Formula; Symmetry; Method; Result
Mn2NbO6; P42nm, No. 102; r²SCAN+U; "current spin polarization along the optimal direction 0.00 %; largest altermagnetic band splitting 0.00 eV; mean altermagnetic spin-splitting energy ⟨ΔE⟩ 0.000 eV; energy of the lowest non-altermagnetic order relative to the lowest altermagnetic order -13.3 meV per magnetic atom"
ZrSeF2; Pnma, No. 62; r²SCAN+rVV10; "density 4.86 g/cm^3; formation energy ΔE_cp relative to the most competing phases 87 meV per atom; energy of cohesion 5.67 eV atom⁻¹"